Computed values

Sr2AgZn (P4/mmm), neutral Ag interstitial, 32-atom cell, from the pure elements; MACE-MPA-0 (machine-learned potential); formation energy: 0.68 eV
orthorhombic FeBiO4 (Cmmm, No. 65), neutral interstitial O, pure-element reservoirs, 24-atom supercell; r²SCAN (remark: doubtful: the cells may be in different spin or electronic states, so their differences needn't come from the stated change); formation energy: 2.09 eV
triclinic Ba3Ag8Ga3 (P-1, No. 2), neutral Ba-site vacancy (18-fold site), pure-element reservoirs, 28-atom supercell; PET-OMat-S (machine-learned potential); formation energy: 1.93 eV
orthorhombic CaMg2Rh (Cmcm, No. 63), neutral Mg-site vacancy, pure-element reservoirs, 32-atom supercell; r²SCAN (remark: doubtful); formation energy: 1.73 eV
monoclinic Sc3InAl2N6 (C2/m, No. 12), neutral N-site vacancy (next to 3 Al and 3 Sc), pure-element reservoirs, 36-atom supercell; PET-OMat-S (machine-learned potential); formation energy: 4.04 eV
Ni2AgCuAl6 (P3m1), neutral Al-on-Ni antisite (site 1 of 2), 40-atom cell, from the pure elements; WC (remark: doubtful: it includes the strain energy of another functional's geometry); formation energy: 2.60 eV
rhombohedral Cr3Se8 (R-3, No. 148), neutral Cr-site vacancy, 33-site supercell, μ_Se at the Se-rich limit; GGA-PBEsol; formation energy: 0.90 eV
trigonal Sc3HfSn2C2 (P3m1, No. 156), neutral Sc-site vacancy (site 3 of 3), pure-element reservoirs, 32-atom supercell; r²SCAN (remark: doubtful); formation energy: 5.11 eV
Ge11Si (P-4m2), neutral Ge vacancy (site 5 of 6), 48-atom cell, Ge-rich; SOGGA (remark: doubtful: it includes the strain energy of another functional's geometry); formation energy: 2.39 eV
Mn2Pd9Ag (P4/mmm), neutral Mn vacancy, 48-atom cell, from the pure elements; GGA-PBEsol; formation energy: 2.14 eV
rhombohedral ordered Sn1.5GeSi0.5N4 (R3m, No. 160), neutral N-site vacancy (site 3 of 4), pure-element reservoirs, 56-atom supercell; HSE (remark: doubtful: it includes the strain energy of another functional's geometry); formation energy: 2.34 eV
ZrTa3C4 (I4/mmm), neutral Zr vacancy, 32-atom cell, from the pure elements; MS-PBEl (remark: doubtful: it includes the strain energy of another functional's geometry); formation energy: 5.16 eV
trigonal NiRe2O8 (nickel(II) perrhenate) (P-3m1, No. 164), neutral Re-site vacancy, pure-element reservoirs, 33-atom supercell; HSE (remark: doubtful: it includes the strain energy of another functional's geometry); formation energy: 12.33 eV
rhombohedral ordered In0.75Ga0.25Se (R3m, No. 160), neutral Ga-site vacancy, pure-element reservoirs, 32-atom supercell; HSE06+D3(BJ) (remark: doubtful: it includes the strain energy of another functional's geometry); formation energy: 2.86 eV
orthorhombic Cd6S5Se (Pmmm, No. 47), neutral interstitial Cd, pure-element reservoirs, 24-atom supercell; SevenNet-0 (machine-learned potential); formation energy: 1.86 eV
Ti4Ta3NbC8 (P-1), neutral Ti-on-Ta antisite (site 1 of 2), 32-atom cell, from the pure elements; PET-OMAD-S (machine-learned potential); formation energy: -0.47 eV
monoclinic In4GaAl2N7 (Cm, No. 8), neutral In-site vacancy (site 4 of 4), pure-element reservoirs, 28-atom supercell; AM05 (remark: doubtful: it includes the strain energy of another functional's geometry); formation energy: 6.21 eV
tetragonal LaZrGe (P4/nmm, No. 129), neutral Zr-site vacancy, pure-element reservoirs, 24-atom supercell; GGA-PBEsol; formation energy: 1.70 eV
tetragonal YSnSe2O (P4/nmm, No. 129), neutral Se-site vacancy (4-fold site), pure-element reservoirs, 30-atom supercell; r2SCAN+D3(BJ); formation energy: 1.48 eV
monoclinic Au8Cu4Bi (C2/m, No. 12), neutral Au-site vacancy (site 1 of 4), pure-element reservoirs, 26-atom supercell; vdW-DF-C09 (remark: doubtful: it includes the strain energy of another functional's geometry); formation energy: 1.38 eV
monoclinic ordered Hf0.5Ti0.5SSe (C2/m, No. 12), neutral Ti antisite on the Hf site, pure-element reservoirs, 36-atom supercell; rVV10; formation energy: 0.73 eV
hexagonal NbMo3C2N2 (P-6m2, No. 187), neutral N-site vacancy, pure-element reservoirs, 32-atom supercell; r2SCAN+D3(BJ)-ATM; formation energy: 3.39 eV
monoclinic In4Al3Sb7 (Cm, No. 8), neutral Al-site vacancy (site 1 of 3), pure-element reservoirs, 42-atom supercell; HSE (remark: doubtful: it includes the strain energy of another functional's geometry); formation energy: 3.19 eV
orthorhombic Ti4AgCu3Al4 (Amm2, No. 38), neutral Al antisite on the Ti site (next to 1 Ag, 5 Al, 6 Cu and 4 Ti), pure-element reservoirs, 36-atom supercell; HSE (remark: doubtful: it includes the strain energy of another functional's geometry); formation energy: 0.76 eV
tetragonal Ba2MgAg3Zn4 (P-4m2, No. 115), neutral interstitial Zn, pure-element reservoirs, 30-atom supercell; HSE (remark: doubtful: it includes the strain energy of another functional's geometry); formation energy: 0.56 eV
tetragonal K2AgCuF6 (I4/mmm, No. 139), neutral F-site vacancy, pure-element reservoirs, 30-atom supercell; HSE (remark: doubtful: it includes the strain energy of another functional's geometry); formation energy: 1.48 eV
monoclinic ordered BiSbS0.5Te2.5 (Cm, No. 8), neutral Sb antisite on the Te site (site 5 of 5), pure-element reservoirs, 30-atom supercell; r2SCAN+D3(BJ); formation energy: 0.74 eV
tetragonal SrRuCoAs2 (I-4m2, No. 119), neutral Ru antisite on the Co site, pure-element reservoirs, 25-atom supercell; BEEF-vdW; formation energy: -0.21 eV
monoclinic ordered Ga0.5Al0.5P0.75As0.25 (C2, No. 5), neutral Ga-site vacancy, pure-element reservoirs, 32-atom supercell; GGA-PBEsol; formation energy: 4.20 eV
CaSc2MoO6 (R3), neutral Ca-on-Sc antisite (site 1 of 2), 40-atom cell, from the pure elements; HSE (remark: doubtful: it includes the strain energy of another functional's geometry); formation energy: 1.35 eV
monoclinic WCu4 (Pm, No. 6), neutral Cu-site vacancy (next to 8 Cu and 2 W), 30-site supercell, μ_Cu at the Cu-rich limit; r2SCAN+D3(BJ)-ATM (remark: doubtful: it includes the strain energy of another functional's geometry); formation energy: 0.63 eV
tetragonal Fe5Co3 (P4/mmm, No. 123), neutral Co-site vacancy (site 1 of 2), 32-site supercell, μ_Fe at the Fe-rich limit; GGA-PBEsol; formation energy: 1.83 eV